Simulation summary

With HSE06+rVV10 on r²SCAN+rVV10 geometries, we obtain for one Hf atom on free-standing graphene with a single C vacancy (remark: the same calculation in r2SCAN+rVV10 missed its lab check) a −ΔE_ads at the most stable site, relative to the free atom of 9.02 eV, an ETS − E_free atom for penetration through the sheet of -3.73 eV, a lowest-energy-site energy with respect to an adatom on the pristine monolayer of -7.40 eV and a transition-state energy for passing through the sheet, relative to an adatom on the pristine sheet of -2.10 eV. Calculations on the Mo-B pair (Mo on Cu's site and interstitial B) in Cu [Fm-3m] (108-site supercell) with PBEsol on rescaled r²SCAN geometries (remark: not checked against measurements; the lone B has another site of nearly the same energy) yield a binding energy of the lowest-energy configuration found (positive = attractive) of 0.604 eV.